Y3BiO2S4 in Cm, #8 by r2SCAN -> effective mass of electrons 0.52 mₑ
RbOsF6 in R-3m, #166 by HSE06 (remark: doubtful) -> effective mass of electrons 6.02 mₑ
Si5C in Imm2, #44, under 6 GPa by PBEsol -> maximum distance from Si to its first-shell neighbors 2.308 Å, ΔV/V_0 -4.652 %
BaTiAs2O8 in C2/m, #12 by PBEsol -> Debye temperature derived from elastic moduli 395.9 K
L12 FePd3, (110) in-plane biaxial strain of +4.5%, no out-of-plane cell relaxation by MEAM (force field) -> strain-induced change in total energy 59.57 meV/atom, ⟨σ_∥⟩ (tension positive) 13.08 GPa
Mn3Pb in P63/mmc by HSE06 -> net spin moment 3.23 μ_B/atom
LiCuGa2Se4 in I-4 by PBEsol -> Debye temperature derived from elastic moduli 257.3 K
Au5InGe in P4/mmm, #123 by PBEsol -> atomic volume 18.4 Å3/atom
Ga5N2As3 in Imm2, #44 by SOGGA -> atomic volume 17.2 Å3/atom
YTi2N3 in I4/mmm, #139, in the unit cell of YZr2N3 by PBEsol -> calculated band gap E_g 0.00 eV
Sn3Pt2S8Se2 in P3m1, #156, uniaxial strain ε = -1% along [11-20] by rVV10 (remark: without LO-TO splitting) -> highest phonon wavenumber at q = 0 (without LO–TO splitting) 333 cm⁻¹
In5N4P in R3m, at 5 GPa by HSE06 -> calculated band gap E_g 0.00 eV
BaTlO6I in P312 by r2SCAN (remark: without LO-TO splitting) -> highest phonon wavenumber at q = 0 (without LO–TO splitting) 687 cm⁻¹
Sc6Bi4SeS in C2/m, #12 by WC -> N(E) within ~0.4 eV of E_F 0.470 states/eV per atom
V3IrGeSi3 in R3, on the lattice of Co3IrGeSi3 by HSE06 -> N(E) within ~0.2 eV of E_F 0.302 states/eV per atom
delta1-MoN by N12 -> N(E) within ~0.2 eV of E_F 0.549 states/eV per atom, average Fermi velocity 6.208 10⁵ m/s
wurtzite InN in P63mc by HSE06 -> calculated band gap E_g 0.68 eV [measured: band gap 0.7 eV (wurtzite, 298 K, approximate)]
TiNbMoAl5 in P4/mmm, #123 by optB88-vdW -> calculated band gap E_g 0.00 eV
Mg2AsP3 in C2 by r2SCAN -> formation enthalpy -0.45 eV atom⁻¹
GaAlNAs in P3m1, #156 by r2SCAN+rVV10 -> N(E) within ~0.2 eV of E_F 0.064 states/eV per atom
TlAlCl2F4 in C2/m, #12 by r2SCAN (remark: without LO-TO splitting) -> highest phonon wavenumber at q = 0 (without LO–TO splitting) 652 cm⁻¹
Zn8SeTe7 in P-42m, #111 by HSE06 -> calculated lowest direct bandgap 2.245 eV
wolframite-type NiMoO4 in P2/c, #13, +2% (010) biaxial strain by MACE-MPA-0 (machine-learned potential) (remark: not the ground state) -> strain-induced change in total energy 6.966 meV/atom, ⟨σ_∥⟩ (tension positive) 4.930 GPa
Mg2Zn3S3Se2 in Cm by r2SCAN+D4 -> alloy formation enthalpy from the Cm parent compounds Zn5S3Se2 and Mg5S3Se2 25.92 meV/atom